{"formula": "BN", "sg": "F-43m", "case": "Zn on B's site, charge +1, spin 1, about C3v symmetry, nucleus: B with 4 N at 1.56 to 1.57 Å, 2.78 Å from the atom with the most spin, mean of 6 alike", "xc": "HSE06", "remark": "in a test radical the isotropic part was over 25% off the all-electron value", "isotropic ¹¹B hyperfine coupling constant [MHz]": -1.81, "¹¹B anisotropic hyperfine constant b (A∥ = a + 2b) [MHz]": 0.24}